Computed values

formula; symmetry; case; method; remark; result
Au6GaAlCl12; R-3m; -; SevenNet-l3i5 (machine-learned potential); doubtful: it relaxed to a cell whose proportions differ from the given one's by over 8%; volume per atom 27.2 Å³/atom
MgCu3S3Se; Pm; -; GGA-PBE; -; average Cu-site bond length (4 nearest neighbors) 2.312 Å
VTi2C2N; P-3m1; -; GGA-PBEsol; -; formation energy per atom -1.17 eV/atom
PdPt3Ge4; Pm; -; GGA-PBE; -; formation energy per atom -0.47 eV/atom
Al2SeS; P-6m2; -; PBE+D3(BJ); -; formation energy per atom -0.78 eV/atom
HfPtS4; P2/m; +0.75% biaxial strain in the (100) plane; r2SCAN+D3(BJ); -; "directionally averaged hole effective mass (harmonic mean) 0.706 m0; energy difference ΔE with respect to the unstrained lattice 1.060 meV atom⁻¹; average in-plane stress (tensile positive) 1.175 GPa"
CsCuBr3; P63/mmc; -; WC; doubtful; degree of spin polarisation around EF -31.07 %
1T-NbSe2; -; -; PBE+D3(BJ); -; "mean density of states in a window of roughly ±0.2 eV centred on EF 0.551 states/eV per atom; mean Fermi speed 5.093 10⁵ m/s"